Simulation summary

sapphire (alumina), interstitial C atom (C_i), in its lowest form at each charge
functional: DFT-HSE06
remark: a doubtful state; the supercell may bias an open shell's anisotropy; not checked against measurements
thermodynamic transition level ε(-1/-2) relative to the valence band maximum at a hydrostatic volumetric strain of -1.5%: 5.517 eV
thermodynamic transition level ε(-1/-2) relative to the valence band maximum at a hydrostatic volumetric strain of +1.5%: 5.405 eV
CTL (-1/-2) referenced to the valence band edge, -2% in-plane biaxial strain on (001): 5.583 eV
CTL (-1/-2) referenced to the valence band edge, +2% in-plane biaxial strain on (001): 5.165 eV
CTL (-1/-2) from the valence band edge at -1% strain, [100] uniaxial loading, most favourable orientation: 5.515 eV
CTL (-1/-2) from the valence band edge at +1% strain, [100] uniaxial loading, most favourable orientation: 5.430 eV